Calculations on the reaction In-O + NH3 → In-NH2 + H-O of one molecule with one In-O bond in InGaZnO$_{4}$ (amorphous) (at one 2.09 Å bond picked for a low transition state, with the attacked In bonded to 5 O, and the leaving O to 1 Zn and 2 In at angles of 93° and 132° to the bond, with the molecule beside it, before it reacts) with r²SCAN+rVV10 (remark: a learned potential made the glass; other bonds change too) yield a q$_{Bader}$(attacked In) of 1.87 e, a Bader charge q(O) of the leaving atom of -1.25 e, a net Bader charge on the reacting molecule's N of -1.31 e and an atoms-in-molecules (AIM) net charge of the transferred hydrogen of 0.49 e. Calculations on the reaction In-O + NH3 → In-NH2 + H-O of one molecule with one In-O bond in In$_{2}$O$_{3}$ (amorphous) (at one 2.15 Å bond picked for a low product, with the attacked In bonded to 6 O, and the leaving O to 4 In at angles of 95°, 103° and 124° to the bond, before the molecule comes) with r²SCAN+rVV10 (remark: a learned potential made the glass) yield a q$_{Bader}$(attacked In) of 1.93 e and a Bader charge q(O) of the leaving atom of -1.26 e.